Simulation summary

| compound | system | method | remark | result |
|---|---|---|---|---|
| amorphous oxide of Ga and Zn in the atomic ratio 1:5 | Ga atom (bonded to 4 O; 3.80 Å from the defect) at an O vacancy (charge 0; the missing O was bonded to 1 Ga and 2 Zn; nearest metals Zn at 1.6 Å, Zn at 1.6 Å, Ga at 1.6 Å, Zn at 3.2 Å and Zn at 3.4 Å) | LAK on r²SCAN geometries | such values missed their lab check; a learned potential made the glass | nuclear quadrupole coupling constant C_Q of ⁷¹Ga 10.2 MHz |
| a-InGaZnO₄ (low density, 5.53 g/cc) | Ga atom (bonded to 4 O; 3.70 Å from the defect) at an O vacancy with one H 2.7 Å away (charge -1; as H on metal; the missing O was bonded to 2 In and 1 Zn; the metals nearest to the vacant site are Zn at 1.7 Å, In at 1.7 Å, In at 2.3 Å, Zn at 3.2 Å and In at 3.3 Å) | HSE06 on r²SCAN geometries | such values missed their lab check; a learned potential made the glass; metals trap two of the electrons, and in HSE06 such forms are almost never as stable as charge +1 | nuclear quadrupole coupling constant C_Q of ⁷¹Ga -18.5 MHz |
| amorphous In-Ga oxide (In:Ga = 1:2) | Ga atom (bonded to 5 O; 3.77 Å from the defect) at an O vacancy holding one H (charge -1; as H on metal; the missing O was bonded to 3 In and 1 Ga; nearest metals Ga at 1.8 Å, In at 2.2 Å, In at 2.4 Å, In at 2.7 Å and Ga at 2.8 Å) | r²SCAN | such values missed their lab check; a learned potential made the glass; metals trap two of the electrons, and in HSE06 such forms are almost never as stable as charge +1; includes a lasting rearrangement of the glass | nuclear quadrupole coupling constant C_Q of ⁷¹Ga -9.8 MHz; quadrupole asymmetry parameter η 0.48 |
| non-crystalline Ga₂O₃ | Ga atom (bonded to 6 O at 1.91 to 2.20 Å), pristine, quenched model 5 | HSE06 on r²SCAN geometries | such values missed their lab check; a learned potential made the glass | nuclear quadrupole coupling constant C_Q of ⁷¹Ga -17.4 MHz |